Ag1 Ba1 Te3 Y1 (space group Cmcm), Sr-for-Ba substitution (Sr_Ba), 1 in every 6 substituted by LDA (remark: doubtful: it includes the strain energy of another functional's geometry) → substitutional energy 0.34 eV
Ca4 N2 Pd1 (space group Cmcm), La-for-Ca substitution (La_Ca) (4-fold site), 1 in every 16 substituted by r²SCAN+D3(BJ)-ATM → substitutional energy -0.87 eV
perovskite YTiO3 (space group Pnma), Ge substituting for O (4-fold site), 1 in 24 by PBEsol → substitutional energy 7.79 eV
beta-TaNO (space group P2_1/c), Pt-for-Ta substitution (Pt_Ta), 1 in every 8 substituted by HSE06 → substitutional energy 9.03 eV
Ag5 Al4 Cu1 (space group Pm), Mg-for-Ag substitution (Mg_Ag) (site 4 of 5), 1 in every 20 substituted by PET-OMat-S (machine-learned potential) → substitutional energy 0.01 eV
Al2 Co1 Rh1 (space group Fm-3m), Fe-for-Co substitution (Fe_Co), 1 in every 8 substituted by r2SCAN → substitutional energy 0.49 eV
As3 Te4 Y8 Zn1 (space group R-3m), Al-for-As substitution (Al_As), 1 in every 6 substituted by PET-OMat-S (machine-learned potential) → substitutional energy 2.99 eV
AuO (space group I41/a), F substituting for O, 1 in 16 by PBEsol → substitutional energy -0.11 eV
Ge3 Hf3 Ta2 (space group P6_3/mcm), As-for-Ge substitution (As_Ge), 1 in every 12 substituted by HSE06 (remark: doubtful: it includes the strain energy of another functional's geometry) → substitutional energy -0.13 eV
LiNbO3-type zinc metagermanate (space group R3c), Cd-for-Zn substitution (Cd_Zn), 1 in every 8 substituted by HSE06 → substitutional energy 1.30 eV
cadmium selenide (space group Fm-3m), Co-for-Cd substitution (Co_Cd), 1 in every 16 substituted by r2SCAN → substitutional energy 1.93 eV
Al6 Cu1 Ti7 (space group P2/m), Mo-for-Ti substitution (Mo_Ti) (site 2 of 4), 1 in every 14 substituted by r2SCAN → substitutional energy 0.33 eV
KNaRu2O6 (space group C2/c), Ba substituting for K, 1 in 4 by PET-OMat-S (machine-learned potential) (remark: not the ground state) → substitutional energy -2.17 eV
Ag2 As1 Ba2 Sb1 (space group P-6m2), Ge-for-As substitution (Ge_As), 1 in every 4 substituted by PBEsol → substitutional energy 1.12 eV
D019 MoIr3, In-for-Mo substitution (In_Mo), 1 in every 6 substituted by TM (remark: doubtful: it includes the strain energy of another functional's geometry) → substitutional energy 0.99 eV
Hf2 Nb1 Sb1 (space group P4/mmm), Zr-for-Nb substitution (Zr_Nb), 1 in every 8 substituted by SevenNet-l3i5 (machine-learned potential) → substitutional energy -0.40 eV
AlSb (space group F-43m), Ta substituting for Al, 1 in 27 by LDA (remark: doubtful: it includes the strain energy of another functional's geometry) → substitutional energy 3.40 eV
rhombohedral nickel carbide, Ta-for-Ni substitution (Ta_Ni), 1 in every 24 substituted by LDA (remark: doubtful: it includes the strain energy of another functional's geometry) → substitutional energy -0.12 eV
strontium orthogermanate (space group P2_1/c), Bi-for-Sr substitution (Bi_Sr) (8-fold site), 1 in every 8 substituted by GAM (remark: doubtful: it includes the strain energy of another functional's geometry) → substitutional energy 5.26 eV
Pb7 S6 Te1 (space group R-3m), As-for-Te substitution (As_Te), 1 in every 4 substituted by PBEsol → substitutional energy 1.16 eV
C2 Cr1 Ti1 (space group P6_3/mmc), N-for-C substitution (N_C), 1 in every 16 substituted by MACE-MPA-0 (machine-learned potential) (remark: doubtful: it relaxed to a cell whose proportions differ from the given one's by over 8%) → substitutional energy -1.66 eV
C15 TaCo2 (space group Fd-3m), Sb substituting for Co, 1 in 16 by LDA (remark: doubtful: it includes the strain energy of another functional's geometry) → substitutional energy 0.71 eV
C3 Mo2 Nb1 W3 (space group P3m1), Mn-for-Nb substitution (Mn_Nb), 1 in every 4 substituted by r2SCAN → substitutional energy 1.89 eV
In1 N7 Sc5 Y1 (space group R3m), Mn-for-Sc substitution (Mn_Sc) (site 2 of 5), 1 in every 15 substituted by HSE06 (remark: doubtful: it includes the strain energy of another functional's geometry) → substitutional energy 4.20 eV